Relaxed structures from a DFT study of Co(CH2CHCH2)(CO)2 adsorbed on Co/Si-terminated CoSi2(110)

They can include metastable forms and reference structures, such as a clean host or a free molecule. Learned potentials proposed many of the starting structures, and made any amorphous part.

A slab (C5Co31H5O2Si60), relaxed in rev-vdW-DF2 with the first 54 atoms held:
103
Lattice="11.3475 0 0 -3.7825 10.6985 0 0 0 25" pbc="T T F"
Co 0 0 6
Si 6.935 0.446 6
Si 9.456 1.337 6
Co 5.043 1.783 6
Si 0.63 2.229 6
Si 3.152 3.12 6
Co -1.261 3.566 6
Si 5.674 4.012 6
Si 8.195 4.904 6
Co 3.783 5.349 6
Si -0.63 5.795 6
Si 1.891 6.687 6
Co -2.522 7.132 6
Si 4.413 7.578 6
Si 6.935 8.47 6
Co 2.522 8.915 6
Si -1.891 9.361 6
Si 0.63 10.253 6
Si 1.261 0.446 7.891
Co 8.195 0.892 7.891
Si 3.783 1.337 7.891
Si 6.304 2.229 7.891
Co 1.891 2.675 7.891
Si 8.826 3.12 7.891
Si 0 4.012 7.891
Co 6.935 4.458 7.891
Si 2.522 4.904 7.891
Si 5.043 5.795 7.891
Co 0.63 6.241 7.891
Si 7.565 6.687 7.891
Si -1.261 7.578 7.891
Co 5.674 8.024 7.891
Si 1.261 8.47 7.891
Si 3.782 9.361 7.891
Co -0.63 9.807 7.891
Si 6.304 10.253 7.891
Co 0 0 9.783
Si 6.935 0.446 9.783
Si 9.456 1.337 9.783
Co 5.043 1.783 9.783
Si 0.63 2.229 9.783
Si 3.152 3.12 9.783
Co -1.261 3.566 9.783
Si 5.674 4.012 9.783
Si 8.195 4.904 9.783
Co 3.783 5.349 9.783
Si -0.63 5.795 9.783
Si 1.891 6.687 9.783
Co -2.522 7.132 9.783
Si 4.413 7.578 9.783
Si 6.935 8.47 9.783
Co 2.522 8.915 9.783
Si -1.891 9.361 9.783
Si 0.63 10.253 9.783
Si 8.8 3.127 11.646
Co 0.614 6.241 11.645
Co 5.647 8.008 11.594
Co -0.618 9.806 11.594
Si 1.267 0.42 11.711
Co 8.242 0.888 11.658
Si 3.814 1.318 11.675
Si 6.326 2.214 11.663
Si -0.014 4.006 11.709
Co 6.903 4.484 11.687
Si 2.515 4.921 11.697
Si 4.979 5.796 11.739
Si 7.557 6.724 11.692
Si -1.281 7.598 11.703
Si 1.269 8.474 11.689
Si 3.771 9.355 11.69
Si 6.32 10.213 11.687
Co 1.878 2.662 11.757
Si 3.237 3.108 13.42
Si 6.967 0.436 13.507
Co 5.113 1.753 13.54
Co 9.982 3.584 13.487
Si 5.727 3.995 13.544
Si -0.718 5.841 13.531
Si 1.851 6.696 13.523
Si 4.408 7.61 13.537
Si 0.63 10.246 13.515
Co 7.599 10.488 13.547
Si 9.562 1.284 13.558
Si 0.567 2.153 13.627
Si 8.209 5.032 13.553
Co 8.754 7.3 13.579
Si 6.707 8.365 13.631
Co 2.511 8.918 13.556
Si -1.701 9.45 13.6
Co 3.738 5.385 13.692
Co 4.314 3.583 15.331
C 1.162 2.631 15.416
H 0.963 3.712 15.539
H 2.88 1.267 15.68
C 3.915 5.376 15.679
C 2.566 2.3 15.865
H 0.457 2.099 16.084
C 5.736 3.244 16.308
O 3.832 6.156 16.553
C 3.163 2.968 16.949
O 6.654 3.006 16.97
H 2.656 3.827 17.395
H 3.803 2.405 17.63

A slab (C5Co31H5O2Si60), relaxed in rev-vdW-DF2 with the first 54 atoms held:
103
Lattice="11.3475 0 0 -3.7825 10.6985 0 0 0 25" pbc="T T F"
Co 0 0 6
Si 6.935 0.446 6
Si 9.456 1.337 6
Co 5.043 1.783 6
Si 0.63 2.229 6
Si 3.152 3.12 6
Co -1.261 3.566 6
Si 5.674 4.012 6
Si 8.195 4.904 6
Co 3.783 5.349 6
Si -0.63 5.795 6
Si 1.891 6.687 6
Co -2.522 7.132 6
Si 4.413 7.578 6
Si 6.935 8.47 6
Co 2.522 8.915 6
Si -1.891 9.361 6
Si 0.63 10.253 6
Si 1.261 0.446 7.891
Co 8.195 0.892 7.891
Si 3.783 1.337 7.891
Si 6.304 2.229 7.891
Co 1.891 2.675 7.891
Si 8.826 3.12 7.891
Si 0 4.012 7.891
Co 6.935 4.458 7.891
Si 2.522 4.904 7.891
Si 5.043 5.795 7.891
Co 0.63 6.241 7.891
Si 7.565 6.687 7.891
Si -1.261 7.578 7.891
Co 5.674 8.024 7.891
Si 1.261 8.47 7.891
Si 3.782 9.361 7.891
Co -0.63 9.807 7.891
Si 6.304 10.253 7.891
Co 0 0 9.783
Si 6.935 0.446 9.783
Si 9.456 1.337 9.783
Co 5.043 1.783 9.783
Si 0.63 2.229 9.783
Si 3.152 3.12 9.783
Co -1.261 3.566 9.783
Si 5.674 4.012 9.783
Si 8.195 4.904 9.783
Co 3.783 5.349 9.783
Si -0.63 5.795 9.783
Si 1.891 6.687 9.783
Co -2.522 7.132 9.783
Si 4.413 7.578 9.783
Si 6.935 8.47 9.783
Co 2.522 8.915 9.783
Si -1.891 9.361 9.783
Si 0.63 10.253 9.783
Co 8.228 0.883 11.634
Si 8.803 3.113 11.646
Co 5.66 8.018 11.594
Co -0.603 9.829 11.604
Si 1.267 0.416 11.715
Si 3.841 1.337 11.717
Si 6.314 2.209 11.702
Si -0.012 4 11.704
Co 6.914 4.458 11.674
Si 2.502 4.924 11.67
Si 5.007 5.802 11.691
Co 0.598 6.249 11.659
Si 7.559 6.709 11.689
Si -1.284 7.622 11.699
Si 1.272 8.479 11.697
Si 3.774 9.349 11.682
Si 6.317 10.229 11.691
Co 1.881 2.653 11.755
Si 3.222 3.144 13.416
Si 7.027 0.411 13.514
Co 9.97 3.581 13.479
Si -0.759 5.832 13.502
Si 1.889 6.68 13.509
Si 4.412 7.583 13.531
Si 0.644 10.241 13.538
Si 9.528 1.266 13.585
Si 0.55 2.153 13.628
Si 5.725 4.091 13.569
Si 8.177 5.037 13.583
Co 3.759 5.369 13.57
Co 8.752 7.316 13.572
Si 6.713 8.369 13.611
Co 2.531 8.91 13.557
Si -1.686 9.461 13.624
Co 7.602 10.49 13.553
Co 5.17 1.75 13.678
Co 4.337 3.423 15.323
C 1.115 2.66 15.421
H 0.923 3.744 15.517
C 5.419 1.919 15.635
H 2.787 1.275 15.803
C 2.497 2.325 15.923
H 0.387 2.144 16.077
C 4.951 4.732 16.322
O 5.945 1.363 16.527
C 3.104 3.051 16.96
O 5.32 5.591 17.002
H 2.614 3.959 17.321
H 3.746 2.543 17.681

A slab (C5Co31H5O2Si60), relaxed in rev-vdW-DF2 with the first 54 atoms held:
103
Lattice="11.3475 0 0 -3.7825 10.6985 0 0 0 25" pbc="T T F"
Co 0 0 6
Si 6.935 0.446 6
Si 9.456 1.337 6
Co 5.043 1.783 6
Si 0.63 2.229 6
Si 3.152 3.12 6
Co -1.261 3.566 6
Si 5.674 4.012 6
Si 8.195 4.904 6
Co 3.783 5.349 6
Si -0.63 5.795 6
Si 1.891 6.687 6
Co -2.522 7.132 6
Si 4.413 7.578 6
Si 6.935 8.47 6
Co 2.522 8.915 6
Si -1.891 9.361 6
Si 0.63 10.253 6
Si 1.261 0.446 7.891
Co 8.195 0.892 7.891
Si 3.783 1.337 7.891
Si 6.304 2.229 7.891
Co 1.891 2.675 7.891
Si 8.826 3.12 7.891
Si 0 4.012 7.891
Co 6.935 4.458 7.891
Si 2.522 4.904 7.891
Si 5.043 5.795 7.891
Co 0.63 6.241 7.891
Si 7.565 6.687 7.891
Si -1.261 7.578 7.891
Co 5.674 8.024 7.891
Si 1.261 8.47 7.891
Si 3.782 9.361 7.891
Co -0.63 9.807 7.891
Si 6.304 10.253 7.891
Co 0 0 9.783
Si 6.935 0.446 9.783
Si 9.456 1.337 9.783
Co 5.043 1.783 9.783
Si 0.63 2.229 9.783
Si 3.152 3.12 9.783
Co -1.261 3.566 9.783
Si 5.674 4.012 9.783
Si 8.195 4.904 9.783
Co 3.783 5.349 9.783
Si -0.63 5.795 9.783
Si 1.891 6.687 9.783
Co -2.522 7.132 9.783
Si 4.413 7.578 9.783
Si 6.935 8.47 9.783
Co 2.522 8.915 9.783
Si -1.891 9.361 9.783
Si 0.63 10.253 9.783
Co 6.925 4.443 11.617
Co 0.636 6.227 11.622
Si 7.575 6.656 11.648
Co -0.648 9.822 11.633
Si 1.217 0.419 11.729
Co 8.212 0.905 11.654
Si 3.793 1.342 11.683
Si 6.288 2.215 11.704
Co 1.864 2.669 11.671
Si 8.843 3.148 11.718
Si -0.042 4.007 11.723
Si 2.531 4.902 11.687
Si 5.038 5.775 11.688
Si -1.246 7.585 11.661
Co 5.683 8.033 11.738
Si 1.249 8.47 11.681
Si 3.755 9.383 11.692
Si 6.322 10.267 11.7
Si 4.276 7.526 13.426
Si 9.361 1.371 13.533
Si 0.703 2.208 13.514
Si 3.176 3.099 13.512
Si 5.709 4.029 13.547
Si 8.155 4.952 13.514
Si -0.616 5.802 13.522
Co -2.493 7.138 13.489
Si 7.059 8.517 13.478
Si 0.58 10.262 13.541
Si 6.937 0.438 13.564
Co 5.042 1.778 13.572
Co 3.771 5.317 13.568
Si 1.843 6.653 13.566
Co 2.473 8.914 13.554
Si -1.852 9.357 13.563
Co 11.295 0.019 13.694
Co 10.014 3.598 13.703
C 6.514 9.44 15.212
H 5.415 9.489 15.198
Co -0.522 1.935 15.347
C 9.742 3.414 15.673
H 6.831 8.524 15.755
C 7.087 10.586 16.017
C 0.801 2.495 16.356
H -3.264 10.398 16.427
O 9.192 4.006 16.525
H 8.92 0.627 16.64
C 10.001 0.737 16.763
O 1.642 2.865 17.055
H 10.313 1.082 17.75

A slab (C5Co31H5O2Si60), relaxed in rev-vdW-DF2 with the first 54 atoms held:
103
Lattice="11.3475 0 0 -3.7825 10.6985 0 0 0 25" pbc="T T F"
Co 0 0 6
Si 6.935 0.446 6
Si 9.456 1.337 6
Co 5.043 1.783 6
Si 0.63 2.229 6
Si 3.152 3.12 6
Co -1.261 3.566 6
Si 5.674 4.012 6
Si 8.195 4.904 6
Co 3.783 5.349 6
Si -0.63 5.795 6
Si 1.891 6.687 6
Co -2.522 7.132 6
Si 4.413 7.578 6
Si 6.935 8.47 6
Co 2.522 8.915 6
Si -1.891 9.361 6
Si 0.63 10.253 6
Si 1.261 0.446 7.891
Co 8.195 0.892 7.891
Si 3.783 1.337 7.891
Si 6.304 2.229 7.891
Co 1.891 2.675 7.891
Si 8.826 3.12 7.891
Si 0 4.012 7.891
Co 6.935 4.458 7.891
Si 2.522 4.904 7.891
Si 5.043 5.795 7.891
Co 0.63 6.241 7.891
Si 7.565 6.687 7.891
Si -1.261 7.578 7.891
Co 5.674 8.024 7.891
Si 1.261 8.47 7.891
Si 3.782 9.361 7.891
Co -0.63 9.807 7.891
Si 6.304 10.253 7.891
Co 0 0 9.783
Si 6.935 0.446 9.783
Si 9.456 1.337 9.783
Co 5.043 1.783 9.783
Si 0.63 2.229 9.783
Si 3.152 3.12 9.783
Co -1.261 3.566 9.783
Si 5.674 4.012 9.783
Si 8.195 4.904 9.783
Co 3.783 5.349 9.783
Si -0.63 5.795 9.783
Si 1.891 6.687 9.783
Co -2.522 7.132 9.783
Si 4.413 7.578 9.783
Si 6.935 8.47 9.783
Co 2.522 8.915 9.783
Si -1.891 9.361 9.783
Si 0.63 10.253 9.783
Co 8.184 0.89 11.63
Co 1.908 2.659 11.619
Co -0.634 9.803 11.609
Si 1.251 0.431 11.686
Si 3.801 1.332 11.702
Si 6.287 2.24 11.694
Si 8.838 3.11 11.678
Si 0.007 3.978 11.662
Co 6.964 4.477 11.678
Si 2.525 4.893 11.69
Si 5.035 5.784 11.691
Co 0.639 6.248 11.741
Si 7.586 6.699 11.721
Si -1.295 7.599 11.702
Co 5.66 8.014 11.666
Si 1.271 8.473 11.726
Si 3.78 9.363 11.674
Si 6.305 10.255 11.681
Si -0.714 5.741 13.368
Si 6.948 0.503 13.531
Si 9.453 1.316 13.51
Si 0.638 2.213 13.474
Si 3.127 3.116 13.534
Co 10.084 3.514 13.547
Co 3.782 5.325 13.538
Si 4.329 7.564 13.543
Si 6.928 8.488 13.504
Co 2.553 9.008 13.529
Si -1.857 9.405 13.529
Si 0.574 10.26 13.541
Co 5.041 1.786 13.58
Si 5.671 4.003 13.557
Si 8.143 4.825 13.615
Co 7.558 10.695 13.557
Si 1.856 6.682 13.722
Co -2.536 7.182 13.68
Co -1.77 5.466 15.326
C 1.081 6.955 15.518
H 0.698 7.99 15.461
H 0.622 4.145 15.6
C -2.4 7.193 15.666
H 1.989 7.015 16.152
C -0.011 4.723 16.274
C 0.071 6.117 16.276
C 8.578 4.62 16.522
O -2.645 7.932 16.545
H -0.339 4.19 17.167
H -0.31 6.636 17.163
O 7.949 4.038 17.295
